DFT results

H_i near the SiO₂/4H-SiC interface on the polar c-plane faces, 1.1 Å into the amorphous SiO2 from interface 2, the C face, (000-1), of 4H-SiC against SiO2, bonded to 1 O at charge +1, bonded to 1 O at charge -1 | HISS (remark: one site in one model; shallow levels aren't counted; probably a metastable form; the H stays a proton, with its electrons on the stack's own atoms; its depth differs with its charge) | stable charge with the Fermi level at the VBM of 4H-SiC 1 e | stable charge with the Fermi level at the CBM of 4H-SiC -1 e